{"compound": "HfO2", "space_group": "Pca21", "system": "Ti on Hf's site next to interstitial O, charge -1, spin 1/2, about C1 symmetry, nucleus: O with 3 Hf at 2.06 to 2.15 Å, 2.44 Å from the atom with the most spin", "method": "HSE06 hybrid DFT", "remark": "this charge is never the stable one; the electron may be partly the host's own", "a_iso(¹⁷O) [MHz]": -7.59, "anisotropic part b of the ¹⁷O hyperfine interaction (A∥ = a_iso + 2b) [MHz]": -6.37, "CQ(¹⁷O) [MHz]": 2.01, "electric field gradient asymmetry parameter": 0.21, "atomic spin population (Voronoi partitioning) [electrons]": 0.034, "net s-electron spin within the atom's projector augmented-wave sphere [electrons]": 0.001}
{"compound": "monoclinic ZrO2", "space_group": "P21/c", "system": "Ga on Zr's site next to N on O's site, charge +3, spin 1/2, on the O site with 3 Zr at a mean 2.09 Å, about C1 symmetry, nucleus: O with 1 N at 1.29 Å and 2 Zr at 2.18 to 2.43 Å, 1.29 Å from the atom with the most spin", "method": "HSE06 hybrid DFT", "a_iso(¹⁷O) [MHz]": -24.2, "anisotropic part b of the ¹⁷O hyperfine interaction (A∥ = a_iso + 2b) [MHz]": -43.5, "CQ(¹⁷O) [MHz]": -11.6, "electric field gradient asymmetry parameter": 0.54, "atomic spin population (Voronoi partitioning) [electrons]": 0.243, "net s-electron spin within the atom's projector augmented-wave sphere [electrons]": 0.004}
{"compound": "periclase (MgO)", "system": "substitutional nickel impurity at the magnesium site (Ni_Mg), charge 0, spin 1, about Oh symmetry, nucleus: O with 5 Mg at 2.10 Å and 1 Ni at 2.11 Å, 2.11 Å from the atom with the most spin, mean of 6 alike", "method": "HSE06 hybrid DFT", "a_iso(¹⁷O) [MHz]": -17.7, "anisotropic part b of the ¹⁷O hyperfine interaction (A∥ = a_iso + 2b) [MHz]": -4.83, "CQ(¹⁷O) [MHz]": -1.61, "electric field gradient asymmetry parameter": 0.00, "atomic spin population (Voronoi partitioning) [electrons]": 0.043, "net s-electron spin within the atom's projector augmented-wave sphere [electrons]": 0.004}
{"compound": "rutile GeO2", "space_group": "P42/mnm, tetragonal", "system": "substitutional iridium impurity at the germanium site (Ir_Ge), charge 0, spin 1/2, about D2h symmetry, nucleus: O with 3 Ge at 1.86 to 1.92 Å, 3.47 Å from the atom with the most spin, mean of 4 alike", "method": "DD-PBE0 on HSE06 geometries", "a_iso(¹⁷O) [MHz]": 0.91, "anisotropic part b of the ¹⁷O hyperfine interaction (A∥ = a_iso + 2b) [MHz]": 0.25, "CQ(¹⁷O) [MHz]": 7.98, "atomic spin population (Voronoi partitioning) [electrons]": 0.001}
{"compound": "ZrHfO4", "space_group": "Pc, monoclinic", "system": "substitutional cobalt impurity at the hafnium site (Co_Hf), polar orthorhombic phase, Hf and Zr in alternate (001) planes, charge -3, spin 1, about C1 symmetry, nucleus: O with 2 Zr at 1.97 to 2.04 Å, 1 Co at 2.02 Å and 1 Hf at 2.88 Å, 2.02 Å from the atom with the most spin", "method": "HSE06 hybrid DFT", "a_iso(¹⁷O) [MHz]": -11.2, "anisotropic part b of the ¹⁷O hyperfine interaction (A∥ = a_iso + 2b) [MHz]": -2.19, "atomic spin population (Voronoi partitioning) [electrons]": 0.006, "net s-electron spin within the atom's projector augmented-wave sphere [electrons]": 0.002, "atomic p spin population ρp (PAW sphere) [electrons]": 0.013}
{"compound": "corundum (Al2O3)", "system": "gallium-lanthanum pair (Ga_Al–La_Al), charge +1, spin 1/2, about C1 symmetry, nucleus: O with 2 Al at 1.89 to 1.94 Å, 1 Ga at 1.94 Å, 1 O at 2.13 Å and 1 La at 2.22 Å, 2.13 Å from the atom with the most spin", "method": "HSE06 hybrid DFT", "a_iso(¹⁷O) [MHz]": -68.9, "anisotropic part b of the ¹⁷O hyperfine interaction (A∥ = a_iso + 2b) [MHz]": -53.9, "CQ(¹⁷O) [MHz]": -4.37, "electric field gradient asymmetry parameter": 0.45, "atomic spin population (Voronoi partitioning) [electrons]": 0.312, "net s-electron spin within the atom's projector augmented-wave sphere [electrons]": 0.010}
{"compound": "HfSiO4", "space_group": "I41/amd", "system": "La on Hf's site next to a vacancy of O, charge 0, spin 1/2, about Cs symmetry, nucleus: O with 1 Si at 1.62 Å and 2 Hf at 2.13 to 2.29 Å, 1.62 Å from the atom with the most spin, mean of 2 alike", "method": "DD-PBE0 on HSE06 geometries", "remark": "this charge is never the stable one", "a_iso(¹⁷O) [MHz]": -33.0, "anisotropic part b of the ¹⁷O hyperfine interaction (A∥ = a_iso + 2b) [MHz]": -10.1, "CQ(¹⁷O) [MHz]": -3.04, "atomic spin population (Voronoi partitioning) [electrons]": 0.059}
{"compound": "cubic Y2O3", "system": "fluorine-vacancy pair (F_O–V_Y), charge -1, spin 1/2, on the Y site with 6 O at a mean 2.28 Å, about C1 symmetry, nucleus: O with 3 Y at 2.28 to 2.40 Å, with the most spin", "method": "HSE06 hybrid DFT", "remark": "this charge is never the stable one", "a_iso(¹⁷O) [MHz]": -40.8, "anisotropic part b of the ¹⁷O hyperfine interaction (A∥ = a_iso + 2b) [MHz]": -126, "CQ(¹⁷O) [MHz]": -16.0, "electric field gradient asymmetry parameter": 0.03, "atomic spin population (Voronoi partitioning) [electrons]": 0.887, "net s-electron spin within the atom's projector augmented-wave sphere [electrons]": 0.012}